First-principles data

formula  case  method  remark  result
OH/H-terminated Si(100)-(2×1) (one of each per dimer, all OH on the same side of the row) after replacement of 1.7 OH per nm² by F  recoil ejection of F from the surface, F atom 0.66 Å below the topmost atom, with 1 F-Si bond to the surface, 6.878 eV recoil along the outward surface normal, 1.18 nm² cell, 0 K, single trajectory  r²SCAN molecular dynamics  -  potential energy gained by the system at time 6.72 fs 1.54 eV; potential energy gained by the system at time 14.71 fs 3.14 eV; potential energy gained by the system at time 23.7 fs 4.20 eV; potential energy gained by the system at time 34.2 fs 4.92 eV; potential energy gained by the system at time 47.7 fs 5.40 eV; potential energy gained by the system at time 62.7 fs 5.49 eV
pristine Pt(111)  one impact of a neutral 6.8 eV Xe atom, θ_i = 30° from the normal, impact parameters b_1 = 1.53 Å and b_2 = 1.72 Å (both top-layer Pt), T_s = 0 K, depth = 0 at the topmost host atom, negative above  r²SCAN molecular dynamics  one trajectory, not a mean  potential energy gained by the system at time 1.3 fs -0.07 eV; potential energy gained by the system at time 24 fs -0.11 eV; potential energy gained by the system at time 44.4 fs -0.06 eV; potential energy gained by the system at time 65.1 fs 0.39 eV; potential energy gained by the system at time 87.5 fs 2.47 eV; potential energy gained by the system at time 92.8 fs 2.96 eV
bare monoclinic HfO2(-111)  one impact of a neutral 5 eV Cl atom, incident along the normal, aimed at a point 0.1 Å from the highest Hf atom, on a line that passes 1.69 Å from O at the top and 0.10 Å from Hf 0.9 Å below the top, slab at 0 K, depths below the host's highest atom, negative above it  r²SCAN molecular dynamics  one trajectory, not a mean  potential energy gained by the system at time 72.9 fs 0.07 eV; potential energy gained by the system at time 90.2 fs 1.52 eV; potential energy gained by the system at time 109.6 fs 2.03 eV; potential energy gained by the system at time 151.4 fs 2.25 eV
bare W(100)  one impact of a neutral 8 eV He atom, incident along the normal, on a line that passes 0.53 Å from W at the top and 1.73 Å from W 1.5 Å below the top, slab at 0 K, depths below the host's highest atom, negative above it  r²SCAN molecular dynamics  one trajectory, not a mean  potential energy gained by the system at time 20.3 fs 0.80 eV; potential energy gained by the system at time 23.9 fs 0.46 eV; potential energy gained by the system at time 27.4 fs 0.24 eV; potential energy gained by the system at time 30.8 fs 0.15 eV; potential energy gained by the system at time 34.2 fs 0.13 eV; potential energy gained by the system at time 76.1 fs 0.33 eV